Simulation summary

Task: estimate the HSE06 ΔSCF result for the mean line of the regular Ga atoms inside the GaN in a stack of GaN(1-100)–SiO2 interface structure (remark: one small model of the interface).
Answer: Ga 2p BE shift with respect to GaCl3 vapour (energy zero: GaN valence band maximum for the solid, vacuum level for the vapour) -11.11 eV

Q: What does r2SCAN ΔSCF on HSE06 geometries give for the mean line of the regular Ga atoms inside the GaN in a stack of Si3N4 on polar-face GaN (remark: one small model of the interface)?
A: The Ga 2p BE shift with respect to GaCl3 vapour (energy zero: GaN valence band maximum for the solid, vacuum level for the vapour) is -10.55 eV.

Task: estimate the HSE06 ΔSCF result for the mean line of the regular Ga atoms inside the GaAs in a stack of pseudomorphic In0.5Ga0.5P on GaAs(001) (remark: one small model of the interface; the alloy is an ordered stand-in).
Answer: Ga 2p BE shift with respect to GaCl3 vapour (energy zero: GaAs valence band maximum for the solid, vacuum level for the vapour) -9.68 eV